Simulation summary

When SrNiPdSi (R3m) is calculated with SCAN, the N(E) within ~0.2 eV of E_F is 0.519 states/eV per atom and the mean carrier speed at the Fermi energy is 6.162 10⁵ m/s.